Computed values

When Ac3GaBr3 [Pm-3m, #221] is calculated with r²SCAN+rVV10, the V/N is 36.4 Å³/atom.

We ran r²SCAN+rVV10 on GaAsBr [P6_3/mmc, #194] and found that its V/N is 27.2 Å³/atom.

We ran vdW-DF3-opt2 on zinc phosphorus triselenide [P-31m, #162] and found that its D_calc is 4.87 g/cm3 and its ΔE vs. competing phases is 16 meV/atom.

We ran r²SCAN+rVV10 on ScSiTe [P-6m2, #187] and found that its V/N is 23.6 Å³/atom.

We ran r2SCAN on Mg2Rh3Al2 [I4/mmm, #139] and found that its total magnetic moment per atom is 0.00 Bohr magnetons per atom.

We ran r²SCAN+rVV10 on Hg3SbO2F6 [R-3m, #166] and found that its E_f is -1.60 eV atom⁻¹.

We ran r²SCAN with independent particles and r²SCAN's gap, at long wavelengths on cubic perovskite caesium cadmium fluoride [Pm-3m, #221] (gap: own, wavelength: 589, thickness: 500) and found that its long-wavelength refractive index (IPA) is 1.61 and its independent-particle birefringence Δn in the long-wavelength limit is 0.000.

When Cs2InF5 [P4/mmm] is calculated with HSE06, the calculated Eg^dir is 7.10 eV.